HISS predicts that N occupying the oxygen site in a-InGaZnO4 (at an O site originally bonded to Ga at 1.88 Å, Ga at 1.96 Å, Zn at 2.08 Å, In at 2.28 Å) (remark: a learned potential made the glass; not checked against measurements, and a related check on crystals missed; one site in one model) has a transition level below conduction band (+1/-1) of 1.11 eV and a transition level above valence band (+1/-1) of 2.45 eV.